a fit to the RPA's screening (on r2SCAN's bands) predicts that AgGa2AsSe2 in I-4m2 has a screening parameter μ of 1.20 Å⁻¹.
a fit to the RPA's screening (on r2SCAN's bands) predicts that rhombohedral Ti3MgLa2Ba2O12 in R-3m has a screening parameter μ of 1.44 Å⁻¹.
a fit to the RPA's screening (on r2SCAN's bands) predicts that monoclinic silver cadmium indium selenide (AgCdInSe3) in Cm has a screening parameter μ of 1.16 Å⁻¹.
a fit to the RPA's screening (on r2SCAN's bands) gives monoclinic zirconium tin oxide (Zr3SnO8) in P2 a screening parameter μ of 1.44 Å⁻¹.